First-principles data

| Formula | Space group | System | Theory | Remark | Result |
|---|---|---|---|---|---|
| PtS2O6F2 | P-3 | - | r2SCAN+rVV10 | - | rms atomic displacement of platinum per Cartesian direction at 298 K 0.116 Å; rms atomic displacement of sulfur per Cartesian direction at 298 K 0.121 Å; rms atomic displacement of oxygen per Cartesian direction at 298 K 0.151 Å; rms atomic displacement of fluorine per Cartesian direction at 298 K 0.169 Å |
| Ba3IrN3 | P63/m | 193Ir Mössbauer spectrum | DFT-r2SCAN | - | quadrupole splitting ΔEQ of Ir 0.56 mm/s; EFG tensor eigenvalue Vzz for Ir 3.60 ×10²¹ V/m²; electric field gradient asymmetry η at the iridium nucleus 0.00 |
| tetragonal strontium platinum antimonide SrPtSb | I41md | - | r2SCAN+rVV10 | - | EFG tensor eigenvalue Vzz for Pt 30.8 ×10²¹ V/m²; electric field gradient asymmetry η at the platinum nucleus 0.06 |
| orthorhombic BC3Lu3 | Cmcm | electrons in the conduction band | r2SCAN with spin–orbit coupling | The undoped crystal's own electrons and holes change the coefficient by 10 μV/K or more up to 10²¹ per cm³ at 300 K, up to 10²¹ at 600 K and up to 10²¹ at 900 K, and the second set's often at heavier doping and lower temperature too. Those values hang on the overlap, and on giving electrons and holes the same relaxation time. r2SCAN can close a real gap | peak thermoelectric power factor per relaxation time at 300 K 0.28 ×10¹⁰ W/(m K² s) |
| Cs2CeCl6 | P-3m1 | - | r2SCAN with spin–orbit coupling | The undoped crystal's own electrons and holes change the coefficient by 10 μV/K or more up to 10¹⁹ per cm³ at 900 K, and the second set's often at heavier doping and lower temperature too. Those values, of which some even have their sign reversed, hang on the gap, and on giving electrons and holes the same relaxation time. r2SCAN usually makes a gap too narrow. HSE06 gives these bands a gap of 3.09 eV; The electrons are so heavy that they may hop rather than move in bands, which the calculation assumes | thermopower of the undoped material at 900 K assuming DOS-proportional scattering 1093 μV/K |
| monoclinic ScNbO4(110)/cubic PbSe(110) heterojunction | - | - | r2SCAN+rVV10 with HSE06 band edges | this method missed its lab check | conduction band lineup (ScNbO4 measured from PbSe) 1.33 eV |
| La(111) bonded to TiO2(110) (rutile type) | - | - | r2SCAN+rVV10 | this method failed its lab check | work of separation (WoS) 2.78 J/m2; work of adhesion (capped at twice the metal surface energy) 1.70 J/m2; contact angle (CA) 0 ° |
| K2AmO3 | C2/m | - | DFT-r2SCAN | - | magnetization 0.57 T |
| trigonal MoSe4Te4W3 | P3m1 | - | r2SCAN with spin–orbit coupling | - | energy separation of the spin-split valence bands 460 meV; CB spin splitting 21 meV |
| orthorhombic yttrium tungsten boride Y3WB7 | Cmcm | - | HSE06 with spin–orbit coupling | - | Sa (undoped, 300 K) -37 μV/K; intrinsic Sbb(600 K) -10 μV/K; intrinsic Sbb(900 K) -12 μV/K |
| tetragonal barium tantalum arsenide Ba4TaAs4 | P42/nmc | - | DFT-r2SCAN | - | TC 81 K; magnetic transition temperature (MFA) 96 K; paramagnetic Curie temperature θp 96 K; magnon bandwidth 61 meV; spin-wave stiffness constant D 660 meV Å²; exchange stiffness 0.83 pJ/m |
| Ba4Ga2O | P21/m | - | r2SCAN+rVV10 | - | hull distance 83 meV/atom; cohesive energy 3.58 eV/atom; total DOS at the Fermi energy 0.66 per eV per atom; γ_band 10.92 mJ/(mol K²) |
| orthorhombic C3GdNa3O9 | Ama2 | - | DFT-r2SCAN | - | C a-axis RMS displacement at 298 K 0.095 Å; root-mean-square displacement of carbon atoms along b at 298 K 0.093 Å; C c-axis RMS displacement at 298 K 0.093 Å; O a-axis RMS displacement at 298 K 0.121 Å; root-mean-square displacement of oxygen atoms along b at 298 K 0.108 Å; O c-axis RMS displacement at 298 K 0.121 Å |
| chalcopyrite As2BeGe | - | Ge interstitial (Ge_i) | r2SCAN with HSE06 band edges | - | number of unpaired electrons per defect of charge +2 0.00; number of unpaired electrons per defect of charge 0 0.00; number of unpaired electrons per defect of charge -1 1; number of unpaired electrons per defect of charge -2 0.00 |
| monoclinic Ba2PSbZn | P21/m | holes | r2SCAN with spin–orbit coupling | The undoped crystal's own electrons and holes change the coefficient by 10 μV/K or more up to 10¹⁸ per cm³ at 600 K and up to 10¹⁹ at 900 K, and the second set's often at heavier doping and lower temperature too. Those values hang on the gap, and on giving electrons and holes the same relaxation time. r2SCAN usually makes a gap too narrow. HSE06 gives these bands a gap of 0.92 eV | Seebeck coefficient S at T = 600 K and doping concentration 1e+21 cm⁻³ 2 μV/K |
| orthorhombic Pd-Pt compound Pd3Pt | Cmmm | - | r2SCAN with spin–orbit coupling | - | Pt orbital magnetic moment (spin quantization axis along a) 0.153 Bohr magnetons; μ_orb of Pt (spins ∥ b) 0.150 Bohr magnetons |